Calculated properties

cubic Y2O3 (No. 206), H at an interstitial site paired with H at an interstitial site, in its lowest form at each charge
functional: hybrid DFT (HSE06)
remark: not checked against measurements
relaxation volume (charge 0): 5.4 Å³
slope of the formation energy with tensile biaxial strain in the (001) plane (charge 0, minimum over orientations): -69 meV/%
slope of the formation energy with tensile biaxial strain in the (001) plane (charge 0, maximum over orientations): -16 meV/%
slope of the formation energy with tensile strain under uniaxial stress along [110] (charge 0, minimum over orientations): -46 meV/%
slope of the formation energy with tensile strain under uniaxial stress along [110] (charge 0, maximum over orientations): -1 meV/%